Computed values

Crystal; Symmetry; Functional; Minimum Pd–Pd interatomic distance [angstrom]; Pd–Cu nearest-neighbor distance [angstrom]; Pd–Au nearest-neighbor distance [angstrom]
AuCu6Pd12; R-3, #148; r2SCAN; 2.64; 2.65; 2.77